Formula & Case & Theory & Remark & Total electron-impact ionization cross section at 12 eV [Å²] & Total electron-impact ionization cross section at 15 eV [Å²] & Total electron-impact ionization cross section at 20 eV [Å²] & Total electron-impact ionization cross section at 30 eV [Å²] & Total electron-impact ionization cross section at 50 eV [Å²] & Total electron-impact ionization cross section at 70 eV [Å²] \\
\hline
gaseous CH2(SiH3)2 & name: 1,3-disilapropane & binary-encounter-Bethe (BEB) theory on G0W0 levels//ωB97X-D3(BJ) & not checked against measurements & 0.0880 & 1.69 & 4.83 & 9.02 & 11.7 & 11.9 \\
gaseous Mg(CF3)2 & name: bis(trifluoromethyl)magnesium & binary-encounter-Bethe (BEB) theory on G0W0 levels//ωB97X-D3(BJ) & not checked against measurements & 0.0718 & 0.467 & 2.15 & 5.96 & 10.1 & 11.8 \\